First-principles data

C18H24FeN14O6 (R-3) by r2SCAN+rVV10 => occupation n_2p per N atom 3.1, VBM-referenced center of mass of the occupied N 2p partial DOS -6.78 eV, occupation n_1s per H atom 0.6, VBM-referenced center of mass of the occupied H 1s partial DOS -8.30 eV